DFT results

| Formula | Space group | Case | Functional | WF [eV] |
|---|---|---|---|---|
| Nb4GaC2 | Cmcm, #63 | (023) surface | DFT (r2SCAN) | 3.7 |